DFT results

At the r2SCAN level, tetragonal TiAu2 (I4/mmm) shows a unit cell dimension a of 3.434 Å and a c-axis lattice parameter of 8.582 Å. As measured, TiAu2 (I4/mmm) has a = 3.419, c = 8.514 Å (C11b).